Simulation summary

Compound & Symmetry & Case & Theory & Calculated E$_g$ [eV] \\
\hline
Ca1 K2 S4 Sn2 & C2/m & biaxially strained by +3.6% in the (100) plane & MGGAC & 1.57 \\